{"compound": "NaCl-type ScSb", "method": "DFT (PBEsol)", "density of states within about 0.2 eV of the Fermi level [states/eV per atom]": 0.186, "mean Fermi velocity [10⁵ m/s]": 6.572}